Calculated properties

Formula, System, Functional, Result
first intermediate in the aqueous cleavage of the Si-O bond of SiF2-O in the ring SiF2O(SiH2O)2 (a cluster model of strained SiO2) by HF with H3O⁺, "3 further explicit waters, etchant at 1 mol/L, its parts already together, associative path; at this point: adduct", B3LYP-D4/C-PCM, Si–O distance to the leaving group 1.782 Å
the second intermediate in the aqueous cleavage of the Si-O bond of Si(OSiH3)2(OH)-OSiH3 (a cluster model of SiO2) by water (helped by H2PO4⁻), "3 further explicit waters, etchant at 1 mol/L, associative path; at this point: adduct", B3LYP-D4/C-PCM, Si–O distance to the leaving group 1.806 Å
first transition state in the aqueous cleavage of the Si-O bond of Si(NHSiH3)2(OH)-OSiH3 (a cluster model of silicon oxynitride) by F⁻, "3 further explicit waters, etchant at 1 mol/L, associative path; at this point: Si-F forms", B3LYP-D4/C-PCM, "Si–O distance to the leaving group 1.665 Å; magnitude of the unstable-mode frequency 84 cm^-1; r(Si–F, forming) 2.457 Å; angle between the forming bond and the leaving-group bond 178 degrees"
"first transition state in the aqueous cleavage of the Si-O bond of Si-OH at a corner of the cage Si4O6, whose other corners bear H (a cluster model of SiO2) by HF2⁻", "3 further explicit waters, etchant at 1 mol/L, associative path; at this point: Si-F forms and H transfer", B3LYP-D4/C-PCM, "Si–O distance to the leaving group 1.606 Å; magnitude of the unstable-mode frequency 182 cm^-1; r(Si–F, forming) 2.209 Å; angle between the forming bond and the leaving-group bond 83 degrees"
first intermediate in the cleavage of the Si–O bond of the SiO2 cluster model Si(OH)F2-OSiH3 by H2SO4 in aqueous solution, "3 further explicit waters, etchant at 1 mol/L, its parts already together, associative path; at this point: adduct", B3LYP-D4/C-PCM, Si–O distance to the leaving group 1.633 Å
second transition state in the aqueous cleavage of the Si-O bond of Si(OSi(OH)3)2(OH)-OSi(OH)3 (a cluster model of SiO2) by water, "3 further explicit waters, in pure water, associative path; at this point: Si-O breaks and H transfer", B3LYP-D4/C-PCM, Si–O distance to the leaving group 1.927 Å; magnitude of the unstable-mode frequency 650 cm^-1
first transition state in the aqueous cleavage of the Si-O bond of Si(OH)3-OCH3 (a cluster model of deposited SiO2) by HF2⁻, "3 further explicit waters, etchant at 1 mol/L, associative path; at this point: Si-F forms and H transfer", B3LYP-D4/C-PCM, "Si–O distance to the leaving group 1.685 Å; magnitude of the unstable-mode frequency 126 cm^-1; r(Si–F, forming) 2.116 Å; angle between the forming bond and the leaving-group bond 178 degrees"
TS3 for Si–O cleavage by H2SO4 in the SiO2 cluster model Si(OH)3-OSi(OH)3 in aqueous solution, "3 further explicit waters, etchant at 1 mol/L, its parts already together, associative path; at this point: Si-O breaks", B3LYP-D4/C-PCM, Si–O distance to the leaving group 2.241 Å; magnitude of the unstable-mode frequency 86 cm^-1